r²SCAN predicts that Sr3LaWN5 (space group P21/c) has a heat of formation of -1.2 eV per atom. r²SCAN predicts that GdWC2 (space group Pnma) has a heat of formation of -0.3 eV per atom.